Computed values

## NiCu2Ta4 (space group Cmmm)
r²SCAN results
density of states within about 0.4 eV of the Fermi level: 0.854 states/eV per atom
highest zone-centre vibration of the computed cell: 308.8 cm⁻¹
energy of mixing from Ta4Cu3 and Ta4Ni3 in the P6/mmm structure: 17.57 meV/atom

## ZrMoHfCN2 (space group Cmcm)
rSCAN results
density of states within about 0.4 eV of the Fermi level: 0.532 states/eV per atom

## GaInBa6O10 (space group I-42m), -1.5% isotropic strain within the (001) plane
rev-vdW-DF2 results
density of states within about 0.4 eV of the Fermi level: 1.040 states/eV per atom

## Sr5CaMg2Ag4 (space group I4/mmm), on the lattice of BaSr5Mg2Ag4
HSE results
density of states within about 0.4 eV of the Fermi level: 0.700 states/eV per atom

## Ga4As3N (space group P-43m)
MS-B86bl results
density of states within about 0.4 eV of the Fermi level: 0.177 states/eV per atom
energy of mixing from GaAs and GaN in the F-43m structure: 209.3 meV/atom

## In2WAsO8 (space group Cmmm)
DFT-LDA results
density of states within about 0.4 eV of the Fermi level: 0.115 states/eV per atom

## SnAuNi2 (space group I4/mmm)
MS-B86bl results
density of states within about 0.4 eV of the Fermi level: 0.558 states/eV per atom

## Zr6Ta3Ir2Rh (space group Cmmm)
DFT-LDA results
density of states within about 0.4 eV of the Fermi level: 0.917 states/eV per atom

## Ti5ZrO3 (space group P31m)
GGA-PBEsol results
density of states within about 0.4 eV of the Fermi level: 0.445 states/eV per atom
shear modulus (Hill average): 103.3 GPa
Young's modulus (Hill average): 262.3 GPa
highest zone-centre vibration of the computed cell: 514.5 cm⁻¹
energy of mixing from Ti2O and Zr2O in the P-3m1 structure: 41.66 meV/atom
Poisson's ratio (Hill average): 0.270

## TaZrC2 (space group P4mm), lattice fixed to that of TiTaC2
GGA-PBEsol results
density of states within about 0.4 eV of the Fermi level: 0.255 states/eV per atom

## Co9TiTa2 (space group P-3m1)
r²SCAN results
density of states within about 0.4 eV of the Fermi level: 0.897 states/eV per atom
highest zone-centre vibration of the computed cell: 301.7 cm⁻¹
energy of mixing from TiCo3 and TaCo3 in the Pm-3m structure: 29.70 meV/atom

## V2MnOs2 (space group I4mm)
DFT-LDA results
density of states within about 0.4 eV of the Fermi level: 1.047 states/eV per atom

## L10 FeCo (space group P4/mmm)
r2SCAN+rVV10 results
density of states within about 0.4 eV of the Fermi level: 0.424 states/eV per atom
spin polarisation near the Fermi level: -37.77 %
largest spin moment on one atom: 3.087 μB
measured: FeCo (CuZn type, Pm-3m): ordered moment = 3 μB (for Fe, ordered state)

## TaSi5C6 (space group P3m1)
HSE results
density of states within about 0.4 eV of the Fermi level: 0.130 states/eV per atom

## Pt3SnZrSe10 (space group P3m1), at 1.5 gigapascals
HSE06+D3(BJ) results
density of states within about 0.4 eV of the Fermi level: 0.089 states/eV per atom

## PdKRb2Cl6 (space group I4/m)
GGA-PBEsol results
density of states within about 0.4 eV of the Fermi level: 0.313 states/eV per atom
shear modulus (Hill average): 5.93 GPa
Young's modulus (Hill average): 16.23 GPa
elastic constant C11: 28.89 GPa
elastic constant C12: 17.87 GPa
elastic constant C13: 12.34 GPa